Calculations on interstitial O2 in low-density a-InGaZnO4 (5.24 g/cm³) (site: beside a void, form at q = 0: triplet O2, metal bonds: none on either O) with HSE06 (relaxed in HSE06) (remark: a learned potential made the glass; not checked against measurements, and a related check on crystals missed; one site in one model; includes a lasting rearrangement of the glass) yield a (0/-2) charge transition level below the CBM of 0.71 eV.